Computed values

r²SCAN predicts that YMgCuP2 (P3m1) has a highest polar LO phonon frequency of 407 cm^-1. r²SCAN and HSE06 gives EuTaO4 (C2/c) a highest polar LO phonon frequency of 831 cm^-1. r²SCAN gives HfGeO4 (I41/a) a highest polar LO phonon frequency of 830 cm^-1. r²SCAN predicts that CaBi2O5 (Pbca) has a highest polar LO phonon frequency of 637 cm^-1. r²SCAN and r²SCAN+rVV10 gives TlDyTe2 (R-3m) a highest polar LO phonon frequency of 161 cm^-1. r²SCAN and r²SCAN+rVV10 gives WSe2 (P63mc) a highest polar LO phonon frequency of 311 cm^-1. r²SCAN and r²SCAN+rVV10 predicts that Zn2TeSe (Cm) has a highest polar LO phonon frequency of 236 cm^-1. r²SCAN gives tetragonal NaAlH4 a highest polar LO phonon frequency of 1795 cm^-1.